DFT results

tetragonal Ti2CoCu (P4/mmm, tetragonal) was studied in r2SCAN, where its electronic DOS in a window of about ±0.2 eV centered on the Fermi energy equals 1.084 states/eV per atom and its mean magnitude of the group velocity on the Fermi surface equals 2.617 10⁵ m/s.
Within vdW-DF-cx, TiSi2 (Fm-3m) is found to have an electronic DOS in a window of about ±0.2 eV centered on the Fermi energy of 1.137 states/eV per atom, a mean magnitude of the group velocity on the Fermi surface of 3.548 10⁵ m/s and a largest single-site spin moment (m_max) of 0.000 μB.
orthorhombic TaNiGe2Si2 (F222, orthorhombic) was studied in PBEsol, where its electronic DOS in a window of about ±0.2 eV centered on the Fermi energy equals 0.618 states/eV per atom.
Within LDA, rhombohedral TiCo (R-3m, rhombohedral) is found to have an electronic DOS in a window of about ±0.2 eV centered on the Fermi energy of 1.015 states/eV per atom and a mean magnitude of the group velocity on the Fermi surface of 3.788 10⁵ m/s.
Within PBE, orthorhombic TaZrGe2 (Cmmm, orthorhombic) (at 5 GPa) is found to have an electronic DOS in a window of about ±0.2 eV centered on the Fermi energy of 0.431 states/eV per atom and a mean magnitude of the group velocity on the Fermi surface of 5.373 10⁵ m/s.
hexagonal Ti2Ga (P6_3/mmc, hexagonal) (at 2.5 GPa) was studied in LDA, where its electronic DOS in a window of about ±0.2 eV centered on the Fermi energy equals 1.094 states/eV per atom.
Within r²SCAN+rVV10, orthorhombic AuNi2 (Immm, orthorhombic) is found to have an electronic DOS in a window of about ±0.2 eV centered on the Fermi energy of 1.196 states/eV per atom, a mean magnitude of the group velocity on the Fermi surface of 2.830 10⁵ m/s, a spin polarization P close to the Fermi level of -74.15 % and a largest single-site spin moment (m_max) of 0.671 μB.
Within r2SCAN, tetragonal HfZrC2 (P4/mmm, tetragonal) is found to have an electronic DOS in a window of about ±0.2 eV centered on the Fermi energy of 0.119 states/eV per atom.
bcc niobium (+1% biaxial strain in the (001) plane) was studied in WC, where its electronic DOS in a window of about ±0.2 eV centered on the Fermi energy equals 1.505 states/eV per atom and its mean magnitude of the group velocity on the Fermi surface equals 5.611 10⁵ m/s.
Within PBE, δ′-NbN (P63/mmc) is found to have an electronic DOS in a window of about ±0.2 eV centered on the Fermi energy of 0.205 states/eV per atom, a mean magnitude of the group velocity on the Fermi surface of 4.487 10⁵ m/s, a modulus of rigidity (Hill average) of 195.1 GPa, a Hill Young's modulus E_H of 485.5 GPa, an elastic stiffness constant C11 of 575.9 GPa and an elastic stiffness constant C12 of 211.4 GPa. When NbN (phase not stated) is measured, the shear modulus is 156 GPa (isotropic average). When NbN (ε, hexagonal, P63/mmc) is measured, the Young's modulus is 480 GPa.
Within LDA, PbSi3C6 (R3m) is found to have an electronic DOS in a window of about ±0.2 eV centered on the Fermi energy of 0.184 states/eV per atom.
Within PBEsol, orthorhombic TaNbP2 (Pmm2, orthorhombic) (+5.4% shear strain between [001] and [010]) is found to have an electronic DOS in a window of about ±0.2 eV centered on the Fermi energy of 0.192 states/eV per atom, an energy difference ΔE with respect to the unstrained lattice of 29.31 meV atom⁻¹ and a shearing stress (τ) of 11.10 GPa.
Within WC, rhombohedral ErTaC2 (R-3m, rhombohedral) is found to have an electronic DOS in a window of about ±0.2 eV centered on the Fermi energy of 3.414 states/eV per atom, a mean magnitude of the group velocity on the Fermi surface of 0.514 10⁵ m/s, a spin polarization P close to the Fermi level of -94.26 % and a largest single-site spin moment (m_max) of 2.732 μB.
Within PBE, tetragonal Ti2Ru4NiAl3 (P4mm, tetragonal) (remark: doubtful: the k-mesh, or the interpolation on it, may be too coarse) is found to have an electronic DOS in a window of about ±0.2 eV centered on the Fermi energy of 0.461 states/eV per atom.
Within r2SCAN, monoclinic ZrMoS4 (P2/m, monoclinic) (at 8 GPa) is found to have an electronic DOS in a window of about ±0.2 eV centered on the Fermi energy of 0.503 states/eV per atom.
rhombohedral Bi (R-3m) was studied in PBEsol (remark: doubtful), where its electronic DOS in a window of about ±0.2 eV centered on the Fermi energy equals 0.066 states/eV per atom.
Within PBE, cubic gallium bismuthide (Pm-3m, cubic) is found to have an electronic DOS in a window of about ±0.2 eV centered on the Fermi energy of 0.546 states/eV per atom.
orthorhombic WMo4C5 (Amm2, orthorhombic) was studied in PBEsol, where its electronic DOS in a window of about ±0.2 eV centered on the Fermi energy equals 0.204 states/eV per atom.
tetragonal CeAgCuGe2 (I-4m2, tetragonal) (+0.5% biaxial strain in the (001) plane) was studied in PBE (remark: doubtful), where its electronic DOS in a window of about ±0.2 eV centered on the Fermi energy equals 1.559 states/eV per atom and its spin polarization P close to the Fermi level equals 78.36 %.
half-Heusler IrMnSb (F-43m) (+2.25% biaxial strain in the (111) plane) was studied in rSCAN, where its electronic DOS in a window of about ±0.2 eV centered on the Fermi energy equals 0.505 states/eV per atom, its mean magnitude of the group velocity on the Fermi surface equals 5.129 10⁵ m/s, its spin polarization P close to the Fermi level equals 20.60 % and its largest single-site spin moment (m_max) equals 3.651 μB.
Within PBEsol, rhombohedral Ru2NiAg (R-3m, rhombohedral) is found to have an electronic DOS in a window of about ±0.2 eV centered on the Fermi energy of 1.318 states/eV per atom, a mean magnitude of the group velocity on the Fermi surface of 3.093 10⁵ m/s, a direction-averaged Drude plasma frequency of 6.326 eV, an intraband plasma frequency ω_p (E ∥ ab) of 7.054 eV, a Drude plasma energy ħω_p along the c axis of 4.532 eV and a mean ρ_0 × λ over crystal directions of 5.771 10⁻¹⁶ Ω m².
Within rev-vdW-DF2, AlB2-type yttrium diboride is found to have an electronic DOS in a window of about ±0.2 eV centered on the Fermi energy of 0.325 states/eV per atom, a mean magnitude of the group velocity on the Fermi surface of 6.031 10⁵ m/s, a modulus of rigidity (Hill average) of 152.1 GPa, a Hill Young's modulus E_H of 349.6 GPa, an elastic stiffness constant C11 of 359.9 GPa and an elastic stiffness constant C12 of 51.60 GPa.
Within WC, rhombohedral PtPdNi2 (R3m, rhombohedral) (on the lattice of FePdNi2) is found to have an electronic DOS in a window of about ±0.2 eV centered on the Fermi energy of 1.441 states/eV per atom, a mean magnitude of the group velocity on the Fermi surface of 2.968 10⁵ m/s, a spin polarization P close to the Fermi level of -56.10 % and a largest single-site spin moment (m_max) of 0.753 μB.
Within RPBE, epsilon-iron (remark: not the ground state; doubtful) is found to have an electronic DOS in a window of about ±0.2 eV centered on the Fermi energy of 1.268 states/eV per atom and a mean magnitude of the group velocity on the Fermi surface of 3.510 10⁵ m/s.
Within r2SCAN, Ca2LiGe (F-43m) is found to have an electronic DOS in a window of about ±0.2 eV centered on the Fermi energy of 0.609 states/eV per atom.
cubic HgAg3 (Pm-3m, cubic) was studied in r²SCAN+rVV10, where its electronic DOS in a window of about ±0.2 eV centered on the Fermi energy equals 0.261 states/eV per atom and its mean magnitude of the group velocity on the Fermi surface equals 12.61 10⁵ m/s.
tetragonal GeZr2O6 (I4/mmm, tetragonal) was studied in revPBE (remark: doubtful), where its electronic DOS in a window of about ±0.2 eV centered on the Fermi energy equals 0.014 states/eV per atom.
orthorhombic MnIrCoNi5 (Pmmm, orthorhombic) was studied in r2SCAN, where its electronic DOS in a window of about ±0.2 eV centered on the Fermi energy equals 0.648 states/eV per atom, its spin polarization P close to the Fermi level equals -45.03 % and its largest single-site spin moment (m_max) equals 3.661 μB.
Ti2CN (P-6m2) was studied in LDA, where its electronic DOS in a window of about ±0.2 eV centered on the Fermi energy equals 0.355 states/eV per atom.
Fe2Co4InAl (R-3m) (+3.6% biaxial strain in the (0001) plane, other dimensions held) was studied in PBE (remark: doubtful), where its electronic DOS in a window of about ±0.2 eV centered on the Fermi energy equals 0.393 states/eV per atom and its spin polarization P close to the Fermi level equals 11.98 %.
Within PBE, hexagonal WC2 (P6_222, hexagonal) is found to have an electronic DOS in a window of about ±0.2 eV centered on the Fermi energy of 0.324 states/eV per atom.
Within LAK, monoclinic Hf2Ni2GeSi3 (Pm, monoclinic) is found to have an electronic DOS in a window of about ±0.2 eV centered on the Fermi energy of 0.471 states/eV per atom.